Simulation summary

Q: What does GGA-PBEsol give for GeMg₂Rh₄Zr (P4/mmm, no. 123)?
A: The elastic stiffness constant C33 is 220.4 GPa, the elastic stiffness constant C44 is 78.38 GPa, the νH is 0.325, the polycrystalline longitudinal elastic wave velocity vl is 5.497 km/s, the speed of sound (shear waves, polycrystal) is 2.799 km/s and the Debye temperature (elastic) is 380.6 K.

Task: estimate the LDA result for BaGaPd₂ (R-3m, no. 166).
Answer: mean density of states in a window of roughly ±0.2 eV centred on EF 0.454 states/eV per atom and ⟨vF⟩ 5.111 10⁵ m/s

Q: What does r2SCAN+rVV10 give for CrNb₆ (C2/m, no. 12) (+1% uniaxial strain along [100])?
A: The mean density of states in a window of roughly ±0.2 eV centred on EF is 1.218 states/eV per atom, the elastic strain energy is 0.401 meV atom⁻¹ and the axial stress under uniaxial loading (tensile positive) is 0.672 GPa.

Task: estimate the AM05 result for Ba3SrO4 (Pm-3m) (remark: doubtful: it includes the strain energy of another functional's geometry).
Answer: alloy formation enthalpy from the Fm-3m parent compounds BaO and SrO 29.31 meV atom⁻¹

Measurements on unstrained BiFeO3 (rhombohedral R3c) find a highest zone-centre phonon of 525 cm⁻¹ (bulk sample, E mode, Raman spectroscopy).
Q: What does MACE-MPA-0 (machine-learned potential) give for rhombohedral BiFeO₃ (-1% uniaxial strain along [0001]) (remark: without LO-TO splitting)?
A: The highest-frequency Γ mode without LO–TO splitting is 549 cm⁻¹.

Task: estimate the HISS result for Mo₂Si₄TaTi (Pmm2, no. 25) (+3% uniaxial strain along [010]).
Answer: volume per atom 14.7 Å³/atom

Task: estimate the r²SCAN result for CaCl₂ (Fm-3m, no. 225).
Answer: speed of sound (shear waves, polycrystal) 2.465 km/s and Debye temperature (elastic) 281.7 K

Q: What does HSE give for B₂CaO₆Y (R-3, no. 148) (remark: without LO-TO splitting)?
A: The highest-frequency Γ mode without LO–TO splitting is 1259 cm⁻¹.

Task: estimate the r²SCAN result for TaNb3N4O4 (Cm).
Answer: min. optical phonon freq. at Γ (imag. as negative) 74.01 cm⁻¹

Task: estimate the GGA-PBEsol result for K2SrTa2O7 (I4/mmm) (remark: doubtful: two programs disagree under PBEsol).
Answer: ε(0) 48.4

Task: estimate the SevenNet-l3i5 (machine-learned potential) result for PdPrSn (P-62m, no. 189).
Answer: ΔEf -0.91 eV atom⁻¹

Task: estimate the Stillinger-Weber (force field) result for Hg₃S₈Zn₅ (P3m1, no. 156).
Answer: G_Hill 27.45 GPa, E_Hill 74.45 GPa, elastic stiffness constant C11 129.6 GPa, elastic stiffness constant C12 67.12 GPa, elastic stiffness constant C13 63.55 GPa and elastic stiffness constant C33 127.0 GPa

Q: What does r²SCAN give for TaV2MoO6 (R3) (remark: doubtful)?
A: The volume per atom is 11.0 Å³/atom.

Task: estimate the GGA-PBEsol result for CNSi₂Ti₄ (P-3m1, no. 164).
Answer: volume per atom 12.3 Å³/atom

Q: What does SCAN+rVV10 give for La₂SSeTe (P2/m, no. 10)?
A: The ΔEf is -2.01 eV atom⁻¹.

Q: What does RS-DDH give for AgSSeY (R-3m, no. 166)?
A: The calculated band gap Eg is 2.41 eV.

Q: What does HSE give for CdCsNaO₂ (C2/m, no. 12) (remark: without LO-TO splitting)?
A: The highest-frequency Γ mode without LO–TO splitting is 462 cm⁻¹.

Q: What does PBEsol+SOC give for VZn3 (Fmmm)?
A: The calculated band gap Eg is 0.00 eV.

Q: What does HSE give for RbTaO3 (R-3) (on the lattice of KTaO3)?
A: The calculated lowest direct bandgap is 6.160 eV.

Task: estimate the GGA-PBEsol result for Nb₂Ta (C2/m, no. 12) (+0.5% uniaxial strain along [100]) (remark: doubtful: it relaxed to a cell whose proportions differ from the given one's by over 8%).
Answer: mean density of states in a window of roughly ±0.2 eV centred on EF 1.418 states/eV per atom, ⟨vF⟩ 4.703 10⁵ m/s, elastic strain energy 0.210 meV atom⁻¹ and axial stress under uniaxial loading (tensile positive) 0.619 GPa

Q: What does r²SCAN give for SnGe3Te4 (P3m1)?
A: The mean density of states in a window of roughly ±0.4 eV centred on EF is 0.111 states/eV per atom.

Q: What does HSE give for C₂GeSi₅ (Amm2, no. 38) (at 4.5 GPa) (remark: without LO-TO splitting)?
A: The highest-frequency Γ mode without LO–TO splitting is 675 cm⁻¹.

Task: estimate the Stillinger-Weber (force field) result for HgS₄Te₂Zn₅ (R3, no. 146) (+3% shear strain between [11-20] and [0001]).
Answer: min. optical phonon freq. at Γ (imag. as negative) 71.96 cm⁻¹

Task: estimate the GGA-PBEsol result for Pd₃Rh (I4/mmm, no. 139).
Answer: volume per atom 14.3 Å³/atom

Q: What does HSE give for Al₂S₅SeZn₃ (R3, no. 146) (-1.5% biaxial strain in the (0001) plane)?
A: The calculated lowest direct bandgap is 3.595 eV.

Task: estimate the PET-OMat-S (machine-learned potential) result for Nb2V3Al (R-3m).
Answer: G_Hill 56.97 GPa, E_Hill 153.5 GPa, elastic stiffness constant C11 230.9 GPa, elastic stiffness constant C12 155.5 GPa, elastic stiffness constant C13 112.0 GPa and elastic stiffness constant C33 290.1 GPa

Q: What does SG4 give for Ag2HgGeSe2Te2 (Fmm2) (-3% uniaxial strain along [100]) (remark: without LO-TO splitting)?
A: The highest-frequency Γ mode without LO–TO splitting is 245 cm⁻¹.

Task: estimate the PBEsol+SOC result for AgCoMg₂ (P4/mmm, no. 123).
Answer: mean density of states in a window of roughly ±0.2 eV centred on EF 0.614 states/eV per atom

Q: What does GGA-PBEsol give for Ca₃O₄Zn (Pm, no. 6)?
A: The Debye temperature (elastic) is 405.4 K.

Task: estimate the MACE-MPA-0 (machine-learned potential) result for HfMg₂Zn₂Zr₇ (I4mm, no. 107) (+3% uniaxial strain along [001]).
Answer: min. optical phonon freq. at Γ (imag. as negative) 63.92 cm⁻¹

Task: estimate the PET-OMat-S (machine-learned potential) result for LiPtZn (I4mm, no. 107) (remark: without LO-TO splitting).
Answer: highest-frequency Γ mode without LO–TO splitting 409 cm⁻¹

Q: What does HISS give for MnSe₄Zn₃ (P-42m, no. 111)?
A: The total magnetic moment per atom is 0.00 μ_B/atom.